Calculated properties

1. amorphous ZnSnO3, reaction Zn-O + H2 → Zn-H + H-O of one molecule with one Zn-O bond, mean over 3 typical bonds: PBE0-D3(BJ) on r2SCAN+rVV10 geometries (remark: barely checked against measurements; a learned potential made the glass; probably about 0.2 eV too low, to judge by coupled cluster on molecules; the search is unsure in glasses with a metal; reducing the cations instead may be far more favourable; at some sites the attacked bond doesn't fully break; a higher saddle may lie on the way; at some sites a higher saddle may lie on the way; at some sites the energy may include a settling of the glass) transition-state energy (relative to the free gas and the empty glass) 1.73 eV
2. As2Se3 (amorphous), reaction As-As + H2 → As-H + H-As of one molecule with one As-As bond, at one 2.54 Å bond picked for a low transition state, with the attacked As bonded to 2 Se and 1 As, and the leaving As to 2 Se and 1 As at angles of 84° and 99° to the bond: r2SCAN on r2SCAN+rVV10 geometries (remark: barely checked against measurements; a learned potential made the glass; other bonds change too; probably about 0.2 eV too low, to judge by coupled cluster on molecules; the gap nearly closes, so one determinant may be unreliable) transition-state energy (relative to the free gas and the empty glass) 1.94 eV, activation barrier (from the molecule's lowest state beside the bond) 1.88 eV
3. OH-terminated amorphous SiO2 (4.1 OH nm⁻²), etch step (*O)SiF3 + HCl(g) + NH3(g) → *OH + NH3(g) + SiClF3(g) (HCl breaking the last Si-O back bond, with NH3 as the proton's relay; once the site has reacted with 2 HF), at the Si that starts bonded to F at 1.56, F at 1.57, F at 1.57 and O at 1.60 Å, whose 1.60 Å bond breaks, 1.45 nm² cell: HSE06-D3(BJ)//r2SCAN+rVV10 with a CCSD(T) cluster correction (remark: r2SCAN+rVV10 missed its lab check on barriers; a barrierless path may exist; a higher saddle may lie on the way; one patch of a glass that a learned potential made; one site of one small amorphous model; the saddle covers only a later part of the step; the surface is metastable, as it has a lower form) transition-state energy (relative to the separated reactants) -0.20 eV
4. amorphous SiOCN network in which 11% of the atoms are hydrogen (simulation cell Si40O40N18C10H14), reaction Si-C + CH3OH → Si-OCH3 + H-C of one molecule with one Si-C bond, lowest found in a search over such bonds: PBE0-D3(BJ) on r2SCAN+rVV10 geometries (remark: barely checked against measurements; the glass is a bond-switching model; probably about 0.2 eV too low, to judge by coupled cluster on molecules) transition-state energy (relative to the free gas and the empty glass) 0.40 eV
5. (2×1)-reconstructed Ge(100) carrying one H on every dimer atom, etch step (*Ge)2GeI2 + I(g) → (*Ge)GeI3 + *Ge• (I• breaking the Ge-Ge back bond; once the site has reacted with 1 HI), 1.28 nm² cell: HSE06-D3(BJ)//r2SCAN+rVV10 with a ωB97M-V cluster correction (remark: r2SCAN+rVV10 missed its lab check on barriers; a structure isn't fully relaxed; its electronic state is in doubt; semilocal DFT tends to lower or remove radicals' barriers; the saddle may be that of another motion; without the halogen atom's spin-orbit coupling) transition-state energy (relative to the separated reactants) -0.46 eV
6. amorphous sp²-bonded BN, reaction B-N + H2S → B-SH + H-N of one molecule with one B-N bond, at one 1.41 Å bond picked for a low transition state, with the attacked B bonded to 3 N, and the leaving N to 3 B at angles of 112° and 123° to the bond: r2SCAN+rVV10 (remark: barely checked against measurements; the glass is a bond-switching model; other bonds change too; probably about 0.2 eV too low, to judge by coupled cluster on molecules; the highest of 2 saddles; the attacked bond doesn't fully break) transition-state energy (relative to the free gas and the empty glass) 0.24 eV, activation barrier (from the molecule's lowest state beside the bond) 0.75 eV
7. TeO2 (amorphous), reaction Te-O + H2O → Te-OH + H-O of one molecule with one Te-O bond, at one 2.11 Å bond picked for a low transition state, with the attacked Te bonded to 4 O, and the leaving O to 2 Te at an angle of 125° to the bond: r2SCAN on r2SCAN+rVV10 geometries (remark: barely checked against measurements; a learned potential made the glass; other bonds change too; probably about 0.2 eV too low, to judge by coupled cluster on molecules) transition-state energy (relative to the free gas and the empty glass) 0.31 eV, activation barrier (from the molecule's lowest state beside the bond) 0.60 eV
8. amorphous GeS2, reaction Ge-S + NH3 → Ge-NH2 + H-S of one molecule with one Ge-S bond, at one 2.22 Å bond picked as typical, with the attacked Ge bonded to 4 S, and the leaving S to 2 Ge at an angle of 100° to the bond: r2SCAN+rVV10 (remark: barely checked against measurements; a learned potential made the glass; other bonds change too; probably about 0.2 eV too low, to judge by coupled cluster on molecules; the highest of 2 saddles) transition-state energy (relative to the free gas and the empty glass) 1.10 eV
9. slab of Si(100)-(2×1) with one NH2 and one H bonded to every dimer, NH2 lining one side of the row and H the other, etch step (*Si)2(*SiH)Si(NH2) + HCl(g) → (*Si)2SiCl(NH2) + *SiH2 (HCl breaking the Si-Si dimer bond), 1.18 nm² cell: RPBE//r2SCAN+rVV10 (remark: r2SCAN+rVV10 missed its lab check on barriers; a higher saddle may lie on the way) transition-state energy (relative to the separated reactants) 1.11 eV, reverse barrier 1.36 eV
10. organosilicate glass (SiCOH) with one methyl group to three Si (modelled as Si30C10O55H30), reaction Si-CH3 + HBr → Si-Br + CH4 of one molecule with one Si-CH3 bond, at one 1.84 Å bond picked for a low transition state, with the attacked Si bonded to 3 O and 1 C, and the leaving C to 3 H and 1 Si at angles of 111°, 111° and 111° to the bond: r2SCAN+rVV10 (remark: barely checked against measurements; the glass is a bond-switching model; probably about 0.2 eV too low, to judge by coupled cluster on molecules) transition-state energy (relative to the free gas and the empty glass) 1.31 eV, activation barrier (from the molecule's lowest state beside the bond) 1.71 eV
11. Si52N56H16 model of Si-rich a-SiN:H with 13% hydrogen content, reaction Si-N + HCl → Si-Cl + H-N of one molecule with one Si-N bond, at one 1.78 Å bond picked for a low transition state, with the attacked Si bonded to 3 N and 1 Si, and the leaving N to 3 Si at angles of 103° and 113° to the bond: r2SCAN+rVV10 (remark: barely checked against measurements; the glass is a bond-switching model; probably about 0.2 eV too low, to judge by coupled cluster on molecules; the attacked bond doesn't fully break) transition-state energy (relative to the free gas and the empty glass) -0.28 eV, activation barrier (from the molecule's lowest state beside the bond) 0.15 eV
12. a-SiOₓ (x = 1.75, Si40O70 model), reaction Si-Si + HBr → Si-Br + H-Si of one molecule with one Si-Si bond, mean over 3 typical bonds: PBE0-D3(BJ) on r2SCAN+rVV10 geometries (remark: barely checked against measurements; the glass is a bond-switching model; probably about 0.2 eV too low, to judge by coupled cluster on molecules; many such bonds gave no path) transition-state energy (relative to the free gas and the empty glass) 2.13 eV, activation barrier (from the molecule's lowest state beside the bond) 1.59 eV
13. amorphous Al3O3N, reaction Al-O + HBr → Al-Br + H-O of one molecule with one Al-O bond, at one 1.76 Å bond picked as typical, with the attacked Al bonded to 2 O and 2 N, and the leaving O to 3 Al at angles of 93° and 137° to the bond: rev-vdW-DF2 on r2SCAN+rVV10 geometries (remark: barely checked against measurements; a learned potential made the glass; other bonds change too; probably about 0.2 eV too low, to judge by coupled cluster on molecules; the search is unsure in glasses with a metal; the attacked bond doesn't fully break) transition-state energy (relative to the free gas and the empty glass) 4.63 eV, activation barrier (from the molecule's lowest state beside the bond) 0.19 eV
14. Si32C16O48H32 supercell representing OSG (SiCOH) with one CH2 bridge per three oxygen bridges, reaction Si-O + CH3OH → Si-OCH3 + H-O of one molecule with one Si-O bond, at one 1.62 Å bond picked as typical, with the attacked Si bonded to 3 O and 1 C, and the leaving O to 2 Si at an angle of 143° to the bond: rev-vdW-DF2 on r2SCAN+rVV10 geometries (remark: barely checked against measurements; the glass is a bond-switching model; probably about 0.2 eV too low, to judge by coupled cluster on molecules; a higher saddle may lie on the way) transition-state energy (relative to the free gas and the empty glass) 1.67 eV, activation barrier (from the molecule's lowest state beside the bond) 2.23 eV
15. GeSe (amorphous), reaction Ge-Se + HF → Ge-F + H-Se of one molecule with one Ge-Se bond, at one 2.4 Å bond picked for a low product, with the attacked Ge bonded to 4 Se, and the leaving Se to 2 Ge at an angle of 94° to the bond: r2SCAN on r2SCAN+rVV10 geometries (remark: barely checked against measurements; a learned potential made the glass; other bonds change too; probably about 0.2 eV too low, to judge by coupled cluster on molecules) transition-state energy (relative to the free gas and the empty glass) 0.75 eV, activation barrier (from the molecule's lowest state beside the bond) 0.80 eV
16. borophosphosilicate glass with three B and two P to 14 Si (modelled as Si28B6P4O75), reaction P=O + HCl → P(Cl)-OH of one molecule with one P=O bond, at one 1.45 Å bond picked for a low transition state and for a low product, with the attacked P bonded to 4 O, and the double bond's O to 1 P: rev-vdW-DF2 on r2SCAN+rVV10 geometries (remark: barely checked against measurements; the glass is a bond-switching model; probably about 0.2 eV too low, to judge by coupled cluster on molecules) transition-state energy (relative to the free gas and the empty glass) 0.55 eV, activation barrier (from the molecule's lowest state beside the bond) 1.05 eV